DFT results

| compound | symmetry | system | theory | remark | result |
|---|---|---|---|---|---|
| a-In–Ga–Zn–O with cation ratio In:Ga:Zn = 3:1:2 | - | 24 Zn atoms, defect-free, melt-quenched sample 3 | HSE06 on r2SCAN geometries | such values missed their lab check; a learned potential made the glass | mean absolute ⁶⁷Zn quadrupolar coupling constant C_Q over all sites 24.6 MHz; mean abs(C_Q) of ⁶⁷Zn (18 sites, Zn–O CN = 4) 24.6 MHz; mean abs(C_Q) of ⁶⁷Zn (5 sites, Zn–O CN = 5) 19.9 MHz |
| 4H-SiC | P63mc | C_{i} center, 4H polytype, charge +1, spin 1/2, about C1 symmetry, nucleus: Si with 4 C at 1.82 to 1.87 Å, 1.82 Å from the atom with the most spin | r2SCAN on HSE06 geometries | - | ∫(ρ↑ − ρ↓) dV over the atom's Voronoi cell 0.019 electrons |
| gaseous BeI2 | - | name: beryllium diiodide | ωB97M-V without VV10//ωB97X-D3(BJ) | - | total dipole moment 0.00 D |
| the gas-phase dissociative ionization e⁻ + TaBr2 → TaBr⁺ + Br + 2 e⁻ | - | - | PBE0-D3(BJ)//ωB97X-D3(BJ) | not checked against measurements; a ground state's spin is unsure | thermochemical onset at 0 K 11.81 eV |
| InN | - | H_{i} center, q = +1, defect density 1×10²⁰ cm⁻³, without phonon-carrier scattering, orientational average | PBEsol (partly with r2SCAN force constants) + T-matrix and Boltzmann transport | the same calculation in r2SCAN missed its lab check on dopants that give free carriers; the defect's scattering is probably a little low; from a small supercell, whose images affect the defect strongly; the host's gap nearly or wholly closes in this functional; rough, as an atom is too loosely held to be harmonic | κph at 300 K for a 20 nm phonon-boundary scattering length 9.72 W/m-K; κph at 300 K for a 100 nm phonon-boundary scattering length 21.3 W/m-K; κph at 300 K for a 1000 nm phonon-boundary scattering length 39.3 W/m-K |
| dissociation of gaseous AgCl(C2H4)⁺ into Ag(C2H4) and Cl⁺ | - | - | ωB97M-V//ωB97X-D3(BJ) | not checked against measurements | dissociation energy (T = 0 K) 7.87 eV |
| Si (001) (2×1 phase, H-capped elsewhere) | - | band of the umbrella of GeH3 bonded to Ge (one mode per cell) at the reacting site after the step GeH4(g) → GeH3* + H* (at the two atoms of one dimer (bare Ge and bare Ge)), 2.4 nm² surface cell | r2SCAN+rVV10 | the product may have lower forms | harm. freq. 768 1/cm; harmonic wavenumber after deuteration (H → D) 551 1/cm |
| amorphous Al2O3 capped with amorphous HfO2 | - | O vacancy (charge 0; 1.0 Å into the amorphous Al2O3 from the interface; nearest its centre are Al at 1.5 Å, Al at 1.7 Å and Hf at 2.0 Å) in a stack | PBEsol on HSE06 geometries | atoms' shifts narrowly missed their lab check; one small model of the interface | Al 2p ΔBE due to the defect (initial state, single atom, r = 1.5 Å from the defect centre) -0.22 eV; Al 2p ΔBE due to the defect (initial state, single atom, r = 1.7 Å from the defect centre) -0.22 eV; Hf 4f ΔBE due to the defect (initial state, single atom, r = 2.0 Å from the defect centre) -0.16 eV; initial-state O 1s core-level shift (CLS) in binding energy due to the defect for a single atom at 2.3 Å from its centre (lower in value of 2 inequivalent sites there) -0.35 eV; initial-state O 1s core-level shift (CLS) in binding energy due to the defect for a single atom at 2.3 Å from its centre (higher in value of 2 inequivalent sites there) 0.14 eV; O 1s ΔBE due to the defect (initial state, single atom, r = 2.5 Å from the defect centre) 0.03 eV |